Calculated properties

Crystal	Space group	Case	Theory	Remark	CBM effective mass [m0]	observed
CaF2	Fm-3m	-0.5% uniaxial strain along [111]	PBEsol	-	0.55	-
H4NiNBr3	P63	-	PBEsol	doubtful	2.78	-
dolomite (CaMgC2O6)	-	-	PBEsol	doubtful: two programs disagree under PBEsol	1.85	-
O7 Sc2 Sn2	Fd-3m, #227	-	PBEsol	-	0.39	-
CsRbPtH4	I-4m2	-	mTASK	-	0.88	-
C6H16Al2Cl4N2	P-1, #2	at 1 GPa	GLLB-SC	-	0.95	-
Cd1 Pb2 S3	Immm, #71	-	LAK	doubtful	0.28	-
Cd1 Cs1 F5 Rb2	Immm, #71	biaxial ε∥ = -0.75%, (100) plane	r2SCAN	-	0.50	-
Al1 Mg2 Na1 S3 Se1	Cm, #8	biaxial ε∥ = +2%, (010) plane	PBEsol	-	0.25	-
GaSbAl4N2P4	Cm	-	PBEsol	-	0.34	-
Co1 H6 La1	R-3m, #166	-	PBEsol	-	0.72	-
ordered CdHf0.5Ti0.5O3	R3, #146	-	r2SCAN	-	0.97	-
SiC	P3m1	+2% biaxial strain in the (11-20) plane	LDA	-	0.35	unstrained SiC (alpha, wurtzite, P63mc): electron mass = 0.6 m_e (300 K)
Sr2CaNSb	Imma	-	HSE06	-	0.17	-
CdTe	P42/mnm	+1.12% shear strain between [001] and [110]	HSE06	-	0.11	unstrained CdTe (F-43m): electron mass = 0.11 m_e (298 K)
ordered Cs0.5K0.5CaP	P4mm, #99	-	LDA+SOC	doubtful	0.30	-